Crystal & System & Theory & Remark & Result \\
\hline
a-SiO2 with an OH site density of 4.1 sites/nm² & tetrakis(tert-butoxo)hafnium adsorbed on a full inhibitor layer of bis(dimethylamino)dimethylsilane (bound by SiMe2(NMe2)2 + H* → SiC4H12N* + C2H7N; 2.1 per nm²), simulation cell cross-section 1.45 nm² & r2SCAN+rVV10 & crowded by its periodic images; one patch of a glass that a learned potential made; the slab has a lower form & shortest carbon–hydrogen distance, from the molecule to an inhibitor 2.79 Å; vertical distance of the precursor's Hf above the undisturbed layer's highest heavy atom 2.9 Å; sum of the Bader net atomic charges over the adsorbed molecule 0.00 e \\
amorphous InGaZnO4 & O atom (bonded to 2 In and 1 Ga; 3.09 Å from the defect) at an O vacancy holding one H (charge +1; as H on metal; the missing O was bonded to 3 In and 1 Zn; nearest metals Zn at 1.8 Å, In at 2.2 Å, In at 2.3 Å, In at 2.5 Å and Zn at 3.0 Å) & r2SCAN & such values missed their lab check; a learned potential made the glass & ¹⁷O NMR quadrupolar coupling parameter C_Q 4.61 MHz; EFG asymmetry parameter η 0.52 \\